Formula	System	Method	Result
otherwise clean AlAs(110)	reaction H* + H* → H2(g) (recombinative desorption) at two top atoms that face each other across a trough (Al-H and As-H), 1.36 nm² cell	r²SCAN+rVV10	H-H distance at the transition state (a bond that the reaction forms) 1.25 Å; Al-H distance at the transition state (a bond that the reaction breaks) 1.75 Å; As-H distance at the transition state (a bond that the reaction breaks) 1.72 Å; lower bound on the transition state's imaginary frequency 1028 cm-1
β-Si3N4(0001) with 6.0 NH2 and 6.0 NH per nm²	reaction N-H* + AlHMe2 → N-AlMe2* + H2 (first ligand exchange), 1.50 nm² cell	r²SCAN+rVV10	H-H distance at the transition state (a bond that the reaction forms) 0.95 Å; Al-N distance at the transition state (a bond that the reaction forms) 1.84 Å; N-H distance at the transition state (a bond that the reaction breaks) 1.43 Å; Al-H distance at the transition state (a bond that the reaction breaks) 1.77 Å; lower bound on the transition state's imaginary frequency 633 cm-1
(111) surface of diamond covered with hydrogen except at the reaction site	reaction H(g) + NH2* → NH* + H2(g) (abstraction by a radical) at a surface C atom, adjacent C-H group, surface supercell of 0.88 nm²	r²SCAN+rVV10	H-H distance at the transition state (a bond that the reaction forms) 0.93 Å; N-H distance at the transition state (a bond that the reaction breaks) 1.27 Å; lower bound on the transition state's imaginary frequency 1374 cm-1
H-covered Ge(001)-2×1	reaction H* + H* → H2(g) (recombinative desorption) at facing atoms of two dimer rows (Ge-H and Sn-H), 2.56 nm² cell	r²SCAN+rVV10	H-H distance at the transition state (a bond that the reaction forms) 1.11 Å; Ge-H distance at the transition state (a bond that the reaction breaks) 1.83 Å; Sn-H distance at the transition state (a bond that the reaction breaks) 2.06 Å; lower bound on the transition state's imaginary frequency 1201 cm-1